Within HSE06, the (001) facet of alpha-TeVO4 (#14) (12.1 Å film) is found to have an E_vac − E_VBM of 6.60 eV.